Calculated properties

Formula; System; Theory; Remark; Result
monoclinic HfO2; point defect N_{i}, spin-polarized, total moment 1 μB at charge state 0 and 0 μB at charge state -1; HISS; such values missed their lab check; emission width at 0 K (electron capture at charge 0) 0.54 eV
alpha-GaN; Si_{Ga}-V_{N}, spin-polarized, total moment 0 μB at charge state +2 and 1 μB at charge state +1; DD-r²SCAN; "the pair isn't bound at some charges; such values missed their lab check"; "emission width at 0 K (electron capture at charge +2) 0.38 eV; emission width at 0 K (hole capture at charge +1) 0.39 eV"